Calculated properties

Gd2CF2 (P-3m1, trigonal) / DFT-r2SCAN / nearest-neighbour bond length d(Gd–F): 2.42 Å / nearest-neighbour bond length d(Gd–C): 2.55 Å
Y2CrO6 (C2/c, monoclinic) / DFT-r2SCAN / nearest-neighbour bond length d(Cr–O): 1.62 Å / nearest-neighbour bond length d(Y–O): 2.24 Å
AlNbO4 (P2/c) / DFT-r2SCAN / nearest-neighbour bond length d(Al–O): 1.88 Å / nearest-neighbour bond length d(Nb–O): 1.90 Å
Ag2TeO5 (Cc, monoclinic) / DFT-r2SCAN / nearest-neighbour bond length d(Te–O): 1.88 Å / nearest-neighbour bond length d(Ag–O): 2.02 Å
CuCrF5 (C2/c) / r2SCAN+U / nearest-neighbour bond length d(Cu–F): 1.84 Å / nearest-neighbour bond length d(Cr–F): 1.89 Å
BAsO3 (P21/c, monoclinic) / r2SCAN+rVV10 / nearest-neighbour bond length d(B–O): 1.37 Å / nearest-neighbour bond length d(As–O): 1.79 Å
La2Cu2O5 (P42/m) / DFT-r2SCAN / nearest-neighbour bond length d(Cu–O): 1.97 Å / nearest-neighbour bond length d(La–O): 2.37 Å
Sr2SnS4 (Ama2, orthorhombic) / r2SCAN+rVV10 / nearest-neighbour bond length d(Sn–S): 2.39 Å / nearest-neighbour bond length d(Sr–S): 2.86 Å